First-principles data

The etch step (*Ge)GeCl3 + Cl2(g) → *GeCl + GeCl4(g) (Cl2 breaking the last Ge-Ge back bond; once the site has reacted with 2 Cl2) on Si0.5Ge0.5(100)-(2×1), with one Cl on each dimer atom (at the Ge that starts bonded to Cl at 2.17, Cl at 2.17, Cl at 2.19 and Ge at 2.57 Å, whose 2.57 Å bond breaks, 1.22 nm² cell) was studied in r2SCAN+rVV10 (remark: includes the strain of a crowded layer; may include the relief of strain in an etched pit; one random arrangement of the alloy), where its zero-point contribution to ΔE_rxn from separated reactants to separated products equals 0.02 eV.

Within r2SCAN+rVV10, the ligand transfer O* + CF4 → O-CF3* + F*, which hands F to a top Y atom (originally bonded to 5 O) on bare bixbyite-type Y2O3(111) (surface area of 1.94 nm² per cell) (remark: the ligand ends on another atom) is found to have a zero-point energy correction to the reaction energy, from separated reactants to product of 0.00 eV.

Within r2SCAN+rVV10, the reaction Ge-O + HCl → Ge-Cl + H-O of one molecule with one Ge-O bond in GeO2 (amorphous) (one representative site, d(Ge–O) = 1.74 Å, ∠Ge–O–Ge = 127°, attacked Ge bound to 4 O, leaving O to 2 Ge) (remark: a learned potential made the glass; the attacked bond doesn't fully break) is found to have a ZPE(products) − ZPE(free reactant molecule) − ZPE(empty glass) of 0.15 eV.

Within r2SCAN+rVV10, the etch step (*Si)2(*SiH)Si(OH) + OH(g) → Si-O-Si, with the radical bridging the two atoms whose bond has parted (OH• breaking the Si-Si back bond) on Si(100)-(2×1), with one H on each dimer atom (1.18 nm² cell) is found to have a zero-point energy correction to the reaction energy, from separated reactants to product of 0.15 eV.